When a (1 0 0) slab of tetragonal Mg2Be8Se7S3 (P-4m2) is calculated with r2SCAN+rVV10, the E_surf is 0.7 J m-2.

We ran r²SCAN on the (102) surface of CdBeSe2 (I-42d) and found that its E_surf is 0.4 J m-2.

When a (2 1 0) slab of orthorhombic BeGa2O4 (beryllium gallium oxide) (Pnma) is calculated with r²SCAN, the E_surf is 1.1 J m-2.

We ran r2SCAN+rVV10 on the (011) surface of Na2Sn2S3 (Cm) and found that its E_surf is 0.4 J m-2.

When a (10-10) slab of trigonal intermetallic HfNb5 (P-3m1) is calculated with r2SCAN+rVV10, the E_surf is 2.6 J m-2.

We ran GGA-PBEsol on a (10-14) slab of rhombohedral lithium metavanadate (LiVO3) (R3c) and found that its E_surf is 0.7 J m-2.

We ran r²SCAN on a (11-23) slab of rhombohedral intermetallic Hf2IrAl3 (R-3m) and found that its E_surf is 2.0 J m-2.

We ran r²SCAN on a (0 0 1) slab of monoclinic NaCaTi2W2Co4GeAs5 (Pm) (NSP calculation) and found that its E_surf is 1.0 J m-2.

We ran r2SCAN+rVV10 on a (1 3 1) slab of orthorhombic Ti3Ru2OsP3 (titanium ruthenium osmium phosphide) (Amm2) and found that its E_surf is 2.0 J m-2.

When a (1 1 0) slab of cubic intermetallic Nb7Bi (Im-3m) is calculated with r²SCAN, the E_surf is 1.8 J m-2.

When a (1 1 2) slab of tetragonal CaSnTe2 (calcium tin telluride) (P4/nmm) is calculated with r2SCAN+rVV10, the E_surf is 0.4 J m-2.

When the (21-31) surface of Y3Al5Si (P-62m) is calculated with GGA-PBEsol, the E_surf is 1.3 J m-2.

When the (110) surface of Na2TiSe3 (C2/m) is calculated with r2SCAN+rVV10, the E_surf is 0.5 J m-2.

When a (3 2 1) slab of cubic K2Sn2Se3 (potassium tin selenide) (I213) is calculated with r²SCAN (remark: may be polar), the E_surf is 0.3 J m-2.

We ran r²SCAN on the (102) surface of NiAl9 (P4/mmm) (no spin) and found that its E_surf is 1.2 J m-2.

We ran r2SCAN+rVV10 on the (0001) surface of TlNdSe2 (R-3m) (another cut) (remark: may be polar) and found that its E_surf is 0.8 J m-2.

We ran r²SCAN on a (0 0 1) slab of orthorhombic Co7ZnB4 (cobalt zinc boride) (Cmmm) and found that its E_surf is 2.0 J m-2.

We ran r²SCAN on the (01-12) surface of Co4Al2O9 (P-3c1) (no spin) and found that its E_surf is 1.9 J m-2.

When the (10-13) surface of YZnSn (P63/mmc) is calculated with r²SCAN, the E_surf is 1.2 J m-2.

We ran r²SCAN on a (11-20) slab of trigonal GeSiC2 (P3m1) and found that its E_surf is 2.5 J m-2.

When a (0 1 0) slab of orthorhombic Cu2Pt4SiB2S10 (P2221) is calculated with r²SCAN, the E_surf is 0.7 J m-2.

When the (111) surface of MoTcB4 (Pmmn) is calculated with r²SCAN, the E_surf is 3.2 J m-2.

We ran r²SCAN on the (11-1) surface of Ag2AuGe2Si3P6 (Cm) (remark: may be polar) and found that its E_surf is 1.0 J m-2.

We ran r²SCAN on the (001) surface of Ba2SrIr2O9 (Cm) (remark: may be polar) and found that its E_surf is 0.4 J m-2.

We ran r2SCAN+rVV10 on a (1 1 6) slab of tetragonal Hf2Si3 (hafnium silicide) (I-4m2) and found that its E_surf is 2.0 J m-2.

When a (0 0 1) slab of tetragonal VMo4GeB2 (I4/mcm) is calculated with r²SCAN, the E_surf is 2.5 J m-2.

We ran r²SCAN on a (01-15) slab of rhombohedral lithium aluminum oxide (LiAlO2) (R-3m) and found that its E_surf is 0.0 J m-2.

We ran r²SCAN on a (2 1 1) slab of sodalite-type Mg4P6N12S (remark: may be polar) and found that its E_surf is 2.2 J m-2.

We ran r²SCAN on a (10-10) slab of hexagonal LuYO3 (lutetium yttrium oxide) (P63/mmc) and found that its E_surf is 1.1 J m-2.

We ran r²SCAN on a (1 1 2) slab of tetragonal tungsten phosphide (WP) (P42mc) and found that its E_surf is 1.9 J m-2.

When a (0 0 1) slab of monoclinic CsGaSBr2 (C2/m) is calculated with r²SCAN, the E_surf is 0.1 J m-2.

We ran GGA-PBEsol on the (201) surface of Sb2O(SO4)2 (C2) and found that its E_surf is 0.2 J m-2.